Compound, Space group, Case, Theory, Remark, Result
trigonal Hf2TiCN2, "P-3m1, #164", "tin substitutional on hafnium, 1 in 8", MACE-MPA-0 (machine-learned potential), -, substitution energy 5.9 eV
CaLaPt4In2, P-6m2, -, PBEsol, -, electronic density of states near the Fermi level (within about 0.4 eV) 0.432 states/eV per atom
orthorhombic ScInZnSe3, "Cmcm, #63", -, optPBE-vdW, doubtful, electron band mass 0.85 m₀
NiAu3, C2/m, "Zn substituting for Ni, 1 in 8", BEEF-vdW, doubtful: it includes the strain energy of another functional's geometry, substitution energy -0.7 eV
Sc9ZrAl2, P4/mmm, "neutral Zr-on-Sc antisite (site 3 of 4), 24-atom cell", r²SCAN, -, electronic density of states near the Fermi level (within about 0.4 eV) 1.216 states/eV per atom
tetragonal Sc3Pd2, "P4/mbm, #127", "(1 0 0) surface, 7.3 Å film", r²SCAN, -, E_surf 1.5 J m⁻²
Li4ZnN2, R-3m, -, mBEEF, doubtful: it includes the strain energy of another functional's geometry, ΔHf -0.5 eV atom⁻¹
monoclinic Cd5ZnS3Te3, "Cm, #8", "mercury substitutional on cadmium (site 2 of 5), 1 in 15", HSE06, -, calculated widest band gap in the vicinity of the Fermi level 1.374 eV; calculated E_LUMO − E_HOMO 1.374 eV
monoclinic NiV2Se6, "C2/m, #12", "arsenic substitutional on selenium (site 2 of 3), 1 in 18", r2SCAN+SOC, -, electronic density of states near the Fermi level (within about 0.4 eV) 0.371 states/eV per atom
Ta2WCo9, P-3m1, "(0001) surface, 6.2 Å film", PBEsol, -, average nearest-neighbour interatomic distance 2.481 Å; film thickness t from the outermost nuclear positions 4.065 Å; minimum distance between any two atoms 2.476 Å
rhombohedral Ga2Al3As2Sb3, "R3m, #160", "(11-20) surface, 8.4 Å film", TPSS, doubtful: it includes the strain energy of another functional's geometry, E_surf 0.5 J m⁻²
monoclinic RaAs3, "C2/m, #12", "potassium substitutional on radium, 1 in 8", r²SCAN, -, electronic density of states near the Fermi level (within about 0.4 eV) 0.123 states/eV per atom